DFT-PBEsol run on MgInVO₄ [Imma], Cd_In defect, 1/4 substitution finished: substitution energy = 0.74 eV
GAM run on Y₄ZnGa₃ [Pmm2], neutral Zn_Y defect (next to 6 Ga and 1 Zn), 32-atom simulation cell finished: density of states within about 0.4 eV of the Fermi level = 1.008 states/eV per atom